Simulation summary

HN(CH₃)₂ adsorbed on the (110) facet of Mo₅Si₃ with Si as the terminating layer
functional: detailed balance with unit sticking on optB88-vdW//rev-vdW-DF2
remark: the same calculation in rev-vdW-DF2 missed its lab check on binding energies
log₁₀ of the desorption rate coefficient in s⁻¹ at 200 °C: 6.1
log₁₀ of the desorption rate coefficient in s⁻¹ at 300 °C: 8.0
log₁₀ of the desorption rate coefficient in s⁻¹ at 400 °C: 9.3

AlH₂(N(CH₃)₂) on the Al/Ir termination of IrAl(110)
functional: detailed balance with unit sticking on optB88-vdW//rev-vdW-DF2
remark: the same calculation in rev-vdW-DF2 missed its lab check on binding energies; a bond is so stretched that an adsorbate may be little more than its pieces
log₁₀ of the desorption rate coefficient in s⁻¹ at 200 °C: -19.4
log₁₀ of the desorption rate coefficient in s⁻¹ at 300 °C: -13.2
log₁₀ of the desorption rate coefficient in s⁻¹ at 400 °C: -8.8

atomic Br on the mixed N/Ti-terminated TiN(100) surface
functional: detailed balance with unit sticking on optB88-vdW//rev-vdW-DF2
remark: the same calculation in rev-vdW-DF2 missed its lab check on binding energies
log₁₀ of the desorption rate coefficient in s⁻¹ at 200 °C: -23.6
log₁₀ of the desorption rate coefficient in s⁻¹ at 300 °C: -17.1
log₁₀ of the desorption rate coefficient in s⁻¹ at 400 °C: -12.5

SiBr₂I₂ on Si-terminated tetragonal MoSi₂(112)
functional: detailed balance with unit sticking on optB88-vdW//rev-vdW-DF2
remark: the same calculation in rev-vdW-DF2 missed its lab check on binding energies; an adsorbate has partly split
log₁₀ of the desorption rate coefficient in s⁻¹ at 200 °C: -3.5
log₁₀ of the desorption rate coefficient in s⁻¹ at 300 °C: -0.1
log₁₀ of the desorption rate coefficient in s⁻¹ at 400 °C: 2.3

HCN adsorbed on the (110) facet of Al₃Ta with Al as the terminating layer
functional: detailed balance with unit sticking on rev-vdW-DF2
remark: this method missed its lab check on binding energies
log₁₀ of the desorption rate coefficient in s⁻¹ at 200 °C: 3.3
log₁₀ of the desorption rate coefficient in s⁻¹ at 300 °C: 5.7
log₁₀ of the desorption rate coefficient in s⁻¹ at 400 °C: 7.4

(CH₃)₂NNH₂ on N-terminated ε-TaN(10-11)
functional: detailed balance with unit sticking on optB88-vdW//rev-vdW-DF2
remark: the same calculation in rev-vdW-DF2 missed its lab check on binding energies
log₁₀ of the desorption rate coefficient in s⁻¹ at 200 °C: -3.9
log₁₀ of the desorption rate coefficient in s⁻¹ at 300 °C: -0.1
log₁₀ of the desorption rate coefficient in s⁻¹ at 400 °C: 2.5

SiH₃OC(CH₃)(CHC(CH₃)(O)) on the Co/Si termination of CoSi₂(110)
functional: detailed balance with unit sticking on rev-vdW-DF2
remark: this method missed its lab check on binding energies; a lower, chelated state may have been missed; some starts fell apart, so it may be short-lived
log₁₀ of the desorption rate coefficient in s⁻¹ at 200 °C: 0.2
log₁₀ of the desorption rate coefficient in s⁻¹ at 300 °C: 3.5
log₁₀ of the desorption rate coefficient in s⁻¹ at 400 °C: 5.8

Si-terminated HfSi(210) slab (bulk axes b < c < a) with adsorbed cyclic C(CH₂)CHCHCHCH
functional: detailed balance with unit sticking on optB88-vdW//rev-vdW-DF2
remark: the same calculation in rev-vdW-DF2 missed its lab check on binding energies
log₁₀ of the desorption rate coefficient in s⁻¹ at 200 °C: -6.8
log₁₀ of the desorption rate coefficient in s⁻¹ at 300 °C: -2.4
log₁₀ of the desorption rate coefficient in s⁻¹ at 400 °C: 0.7

Ni(iPr-dad)2 adsorbed on Ni-terminated δ-Ni2Si(100) (axes b < a < c), iPr-dad: 1,4-diisopropyl-1,4-diazabutadiene
functional: detailed balance with unit sticking on rev-vdW-DF2
remark: this method missed its lab check on binding energies
log₁₀ of the desorption rate coefficient in s⁻¹ at 200 °C: -3.0
log₁₀ of the desorption rate coefficient in s⁻¹ at 300 °C: 1.0
log₁₀ of the desorption rate coefficient in s⁻¹ at 400 °C: 3.8

H₂O on Al/Co-terminated CoAl(110)
functional: detailed balance with unit sticking on optB88-vdW//rev-vdW-DF2
remark: the same calculation in rev-vdW-DF2 missed its lab check on binding energies
log₁₀ of the desorption rate coefficient in s⁻¹ at 200 °C: 10.6
log₁₀ of the desorption rate coefficient in s⁻¹ at 300 °C: 11.3
log₁₀ of the desorption rate coefficient in s⁻¹ at 400 °C: 11.8

surface species SiCl₃OCH(CH₂N(CH₃)₂)(CH₃) on mixed-terminated (Ni/Si) NiSi(111)
functional: detailed balance with unit sticking on r²SCAN+rVV10//rev-vdW-DF2
remark: the same calculation in rev-vdW-DF2 missed its lab check on binding energies
log₁₀ of the desorption rate coefficient in s⁻¹ at 200 °C: 2.0
log₁₀ of the desorption rate coefficient in s⁻¹ at 300 °C: 4.9
log₁₀ of the desorption rate coefficient in s⁻¹ at 400 °C: 7.0

CH2CHC(O)CHCHCCH adsorbed on Mo(110)
functional: detailed balance with unit sticking on r²SCAN+rVV10//rev-vdW-DF2
remark: the same calculation in rev-vdW-DF2 missed its lab check on binding energies
log₁₀ of the desorption rate coefficient in s⁻¹ at 200 °C: -63.8
log₁₀ of the desorption rate coefficient in s⁻¹ at 300 °C: -48.9
log₁₀ of the desorption rate coefficient in s⁻¹ at 400 °C: -38.5

cyclo[C(CH2CH3)CH2CH2CH2CH] adsorbed on Rh(211)
functional: detailed balance with unit sticking on r²SCAN+rVV10//rev-vdW-DF2
remark: the same calculation in rev-vdW-DF2 missed its lab check on binding energies; the slab's lower magnetic state isn't used
log₁₀ of the desorption rate coefficient in s⁻¹ at 200 °C: -7.5
log₁₀ of the desorption rate coefficient in s⁻¹ at 300 °C: -3.1
log₁₀ of the desorption rate coefficient in s⁻¹ at 400 °C: -0.1

SiClI3 adsorbed on Si-terminated Mo3Si(110)
functional: detailed balance with unit sticking on optB88-vdW//rev-vdW-DF2
remark: the same calculation in rev-vdW-DF2 missed its lab check on binding energies; some starts fell apart, so it may be short-lived
log₁₀ of the desorption rate coefficient in s⁻¹ at 200 °C: -7.8
log₁₀ of the desorption rate coefficient in s⁻¹ at 300 °C: -3.5
log₁₀ of the desorption rate coefficient in s⁻¹ at 400 °C: -0.5

PhEt adsorbed on Ru(0001), PhEt: ethylbenzene
functional: detailed balance with unit sticking on optB88-vdW//rev-vdW-DF2
remark: the same calculation in rev-vdW-DF2 missed its lab check on binding energies
log₁₀ of the desorption rate coefficient in s⁻¹ at 200 °C: -7.4
log₁₀ of the desorption rate coefficient in s⁻¹ at 300 °C: -2.9
log₁₀ of the desorption rate coefficient in s⁻¹ at 400 °C: 0.1

CH₃CHCH₂ on Al/Sc-terminated Al₃Sc(111)
functional: detailed balance with unit sticking on optB88-vdW//rev-vdW-DF2
remark: the same calculation in rev-vdW-DF2 missed its lab check on binding energies
log₁₀ of the desorption rate coefficient in s⁻¹ at 200 °C: 8.9
log₁₀ of the desorption rate coefficient in s⁻¹ at 300 °C: 10.4
log₁₀ of the desorption rate coefficient in s⁻¹ at 400 °C: 11.4